DFT results

With PET-MAD-S 1.6 (machine-learned potential), we obtain for Al2 Pd5 [C2/c] a shear modulus (VRH average) of 28.56 GPa, an E_VRH of 80.22 GPa, a ν (Hill average) of 0.405, an aggregate compressional wave velocity VP of 4.333 km/s, a speed of sound (shear waves, polycrystal) of 1.736 km/s and a θD^el of 239.1 K.

With SevenNet-l3i5 (machine-learned potential), we obtain for Zr2RhNi6 [C2/m] a shear modulus (VRH average) of 60.30 GPa, an E_VRH of 162.0 GPa, a ν (Hill average) of 0.344, an aggregate compressional wave velocity VP of 5.409 km/s, a speed of sound (shear waves, polycrystal) of 2.640 km/s and a θD^el of 369.9 K.

Calculations on Co1 Cu1 Pt1 [I4mm] with EAM (force field) yield a shear modulus (VRH average) of 53.93 GPa, an E_VRH of 146.5 GPa, an elastic stiffness constant C11 of 263.5 GPa, an elastic stiffness constant C12 of 117.1 GPa, an elastic stiffness constant C13 of 153.2 GPa and an elastic stiffness constant C33 of 190.2 GPa.

Calculations on Fe4 Ni1 Pt3 [P4/mmm] with PET-OMat-S (machine-learned potential) yield a shear modulus (VRH average) of 114.0 GPa, an E_VRH of 287.6 GPa, an elastic stiffness constant C11 of 402.8 GPa, an elastic stiffness constant C12 of 61.20 GPa, an elastic stiffness constant C13 of 148.7 GPa and an elastic stiffness constant C33 of 292.4 GPa.

Calculations on Co2 Ni1 Pt2 Rh2 [Pm] with SevenNet-l3i5 (machine-learned potential) yield a shear modulus (VRH average) of 74.15 GPa, an E_VRH of 201.8 GPa, a highest phonon frequency at q = 0 for the cell used in the calculation of 298.5 cm^-1, a mixing energy relative to Co₂Pt₂Ni₃ and Co₂Pt₂Rh₃ in the R3m structure of 1.88 meV per atom, a ν (Hill average) of 0.361 and an aggregate compressional wave velocity VP of 4.986 km/s.

Calculations on cubic scandium(III) fluoride with LDA yield a shear modulus (VRH average) of 41.77 GPa, an E_VRH of 111.4 GPa, an elastic stiffness constant C11 of 299.0 GPa, an elastic stiffness constant C12 of 17.33 GPa, an elastic stiffness constant C44 of 12.52 GPa and a ν (Hill average) of 0.333.

With SevenNet-0 (machine-learned potential), we obtain for Al3 Co3 Cu1 [R3m] a shear modulus (VRH average) of 43.21 GPa, an E_VRH of 118.3 GPa, an elastic stiffness constant C11 of 205.2 GPa, an elastic stiffness constant C12 of 123.7 GPa, an elastic stiffness constant C13 of 109.9 GPa and an elastic stiffness constant C33 of 268.3 GPa.

Calculations on ordered Cd₀.₂Hg₀.₈Se₀.₂S₀.₂Te₀.₆ [Pm] with Stillinger-Weber (force field) yield a shear modulus (VRH average) of 17.43 GPa, an E_VRH of 46.64 GPa, a highest phonon frequency at q = 0 for the cell used in the calculation of 318.9 cm^-1, a mixing energy relative to CdHg₄Se₂Te₃ and CdHg₄S₂Te₃ in the R3m structure of -0.480 meV per atom, a ν (Hill average) of 0.338 and an aggregate compressional wave velocity VP of 3.057 km/s.

Calculations on Pt1 S4 Sn2 Te4 Ti1 [Cm] with PET-MAD-S 1.6 (machine-learned potential) yield a shear modulus (VRH average) of 15.00 GPa, an E_VRH of 39.43 GPa, a highest phonon frequency at q = 0 for the cell used in the calculation of 337.7 cm^-1, a mixing energy relative to SnPtS₂Te₂ and SnTiS₂Te₂ in the Imm2 structure of 4.965 meV per atom, a ν (Hill average) of 0.314 and an aggregate compressional wave velocity VP of 3.077 km/s.

Calculations on Mg2Ti4CN [P-3m1] with PET-MAD-S 1.6 (machine-learned potential) yield a shear modulus (VRH average) of 66.65 GPa, an E_VRH of 164.6 GPa, an elastic stiffness constant C11 of 218.1 GPa, an elastic stiffness constant C12 of 45.46 GPa, an elastic stiffness constant C13 of 52.27 GPa and an elastic stiffness constant C33 of 196.1 GPa.

With MACE-MPA-0 (machine-learned potential), we obtain for Ag2 Ni1 Zn5 [I4/mmm] (remark: doubtful: it relaxed to a cell whose proportions differ from the given one's by over 8%) a shear modulus (VRH average) of 31.89 GPa, an E_VRH of 85.74 GPa, an elastic stiffness constant C11 of 129.7 GPa, an elastic stiffness constant C12 of 73.16 GPa, an elastic stiffness constant C13 of 82.50 GPa and an elastic stiffness constant C33 of 97.95 GPa.

Calculations on Pt12Co2Ni [I4/m] with EAM (force field) yield a shear modulus (VRH average) of 76.30 GPa, an E_VRH of 210.1 GPa, an elastic stiffness constant C11 of 369.5 GPa, an elastic stiffness constant C12 of 231.9 GPa, an elastic stiffness constant C13 of 250.5 GPa and an elastic stiffness constant C33 of 355.0 GPa.

With PET-OMat-S (machine-learned potential), we obtain for Pd12 V1 W2 [I4/m] a shear modulus (VRH average) of 72.38 GPa, an E_VRH of 192.7 GPa, an elastic stiffness constant C11 of 268.4 GPa, an elastic stiffness constant C12 of 126.5 GPa, an elastic stiffness constant C13 of 168.7 GPa and an elastic stiffness constant C33 of 250.9 GPa.

Calculations on In1 S1 Sb1 [C2/m] with PET-OMat-S+D3(BJ) (machine-learned potential) yield a shear modulus (VRH average) of 12.16 GPa, an E_VRH of 30.46 GPa and a ν (Hill average) of 0.253.

With PET-OMat-S+D3(BJ) (machine-learned potential), we obtain for Bi3 In1 Se6 [Cmc2₁] a shear modulus (VRH average) of 15.94 GPa, an E_VRH of 42.83 GPa, a ν (Hill average) of 0.343, an aggregate compressional wave velocity VP of 3.058 km/s, a speed of sound (shear waves, polycrystal) of 1.494 km/s and a θD^el of 164.0 K.

Calculations on In4 Mn1 Ru3 Sn4 [P4] with MACE-MPA-0 (machine-learned potential) yield a shear modulus (VRH average) of 43.49 GPa, an E_VRH of 109.7 GPa, a highest phonon frequency at q = 0 for the cell used in the calculation of 205.3 cm^-1, a mixing energy relative to RuInSn and MnInSn in the P4/mbm structure of -8.943 meV per atom, a ν (Hill average) of 0.261 and an aggregate compressional wave velocity VP of 3.931 km/s.